## amorphous oxide with a metal composition of In:Ga:Zn = 2:1:3, Zn atom (bonded to 4 O; 3.80 Å from the defect) at an O vacancy (charge 0; the missing O was bonded to 3 In; nearest metals In at 1.9 Å, In at 2.0 Å, In at 2.6 Å, Ga at 2.7 Å and Ga at 3.2 Å)
LAK on r2SCAN geometries results
remark: such values missed their lab check; a learned potential made the glass; the sign means little, as η is near 1
⁶⁷Zn NQCC (C_Q): -15.8 MHz

## amorphous indium-zinc oxide (1:2 In:Zn), Zn atom (with a share of the trapped electrons; neighbours O at 2.01, 2.04 and 2.04 Å; nearest metal Zn at 2.45 Å; 1.74 Å from the defect) at an O vacancy holding one H (charge -1; as H on metal; the missing O was bonded to 4 Zn; nearest metals Zn at 1.7 Å, Zn at 1.7 Å, Zn at 1.9 Å, Zn at 2.3 Å and Zn at 3.2 Å)
HSE06 on r2SCAN geometries results
remark: such values missed their lab check; a learned potential made the glass; it may ionize in a larger cell; metals trap two of the electrons, and in HSE06 such forms are almost never as stable as charge +1
⁶⁷Zn NQCC (C_Q): -13.4 MHz
electric-field-gradient (EFG) asymmetry η: 0.37

## amorphous Ga-Zn oxide (Ga:Zn = 1:5), Zn atom (bonded to 4 O; 3.86 Å from the defect) at an O vacancy holding two H (charge +2; as one H on metal and a hydroxyl; the missing O was bonded to 4 Zn; nearest metals Zn at 1.9 Å, Zn at 1.9 Å, Zn at 2.3 Å, Zn at 2.9 Å and Zn at 3.1 Å)
r2SCAN meta-GGA results
remark: such values missed their lab check; a learned potential made the glass
⁶⁷Zn NQCC (C_Q): 20.5 MHz
electric-field-gradient (EFG) asymmetry η: 0.73

## amorphous indium-zinc oxide (1:5 In:Zn), Zn atom (bonded to 3 O and 1 H; to 4 O without the defect; 1.68 Å from the defect) at an O vacancy with one H 4.0 Å away (charge -1; as H on metal; the missing O was bonded to 4 Zn; the metals nearest to the vacant site are In at 1.9 Å, Zn at 2.0 Å, Zn at 2.0 Å, Zn at 2.0 Å and In at 3.2 Å)
r2SCAN meta-GGA results
remark: such values missed their lab check; a learned potential made the glass; it may ionize in a larger cell; metals trap two of the electrons, and in HSE06 such forms are almost never as stable as charge +1
⁶⁷Zn NQCC (C_Q): 13.5 MHz
electric-field-gradient (EFG) asymmetry η: 0.65

## amorphous gallium-zinc oxide (1:2 Ga:Zn), Zn atom (neighbours O at 1.92, 1.99, 2.06 and 2.27 Å; nearest metal Ga at 2.84 Å; 2.79 Å from the defect) at interstitial H (charge +1; as a hydroxyl; nearest metals Zn at 2.3 Å, Zn at 2.5 Å, Ga at 2.6 Å, Zn at 2.8 Å and Ga at 2.9 Å)
LAK on r2SCAN geometries results
remark: such values missed their lab check; a learned potential made the glass; includes a lasting rearrangement of the glass
⁶⁷Zn NQCC (C_Q): 33.2 MHz
electric-field-gradient (EFG) asymmetry η: 0.79

## amorphous Ga-Zn oxide (Ga:Zn = 1:1), Zn atom (bonded to 4 O; 2.60 Å from the defect) at interstitial H (charge +1; as a hydroxyl; nearest metals Ga at 2.4 Å, Zn at 2.6 Å, Zn at 2.9 Å, Ga at 3.2 Å and Zn at 3.2 Å)
r2SCAN meta-GGA results
remark: such values missed their lab check; a learned potential made the glass; includes a lasting rearrangement of the glass
⁶⁷Zn NQCC (C_Q): 30.8 MHz
electric-field-gradient (EFG) asymmetry η: 0.62

## amorphous oxide with a metal composition of In:Ga:Zn = 1:3:6, Zn atom (bonded to 4 O; 3.71 Å from the defect) at an O vacancy holding one H (charge -1; as H on metal; the missing O was bonded to 1 In, 1 Ga and 2 Zn; nearest metals Zn at 1.6 Å, Zn at 1.8 Å, Ga at 2.2 Å, In at 2.3 Å and Zn at 2.6 Å)
r2SCAN meta-GGA results
remark: such values missed their lab check; a learned potential made the glass; it may ionize in a larger cell; metals trap two of the electrons, and in HSE06 such forms are almost never as stable as charge +1
⁶⁷Zn NQCC (C_Q): 21.6 MHz
electric-field-gradient (EFG) asymmetry η: 0.88